reaction Mo((CH3)3CN)2Cl2* → Mo(CH3C(CH2)(CH3)N)((CH3)3CN)Cl2* + H* on Mo(110); rev-vdW-DF2 (remark: this method missed its lab check; it probably has a faster way to split); reaction barrier measured from the adsorbed reactant 0.70 eV; energy of the activated complex relative to the reactant in the gas phase -4.83 eV
formation of Mo(NH)(OH)Cl* and O* from MoO(NH)(OH)Cl* on the Mo/N-terminated β-Mo2N(001) slab; rev-vdW-DF2 (remark: this method missed its lab check; the program warned about an electronic state); reaction barrier measured from the adsorbed reactant 1.61 eV